| formula | symmetry | functional | average electron effective mass [m₀] |
|---|---|---|---|
| AsSBr | P63mc | rev-vdW-DF2 | 0.71 |
| tetragonal Li2RaGeSe4 | I-42m | LMBJ | 0.52 |